{"compound": "Li8TiO6", "space_group": "R-3", "method": "PBE", "atomic volume [Å^3/atom]": 8.4}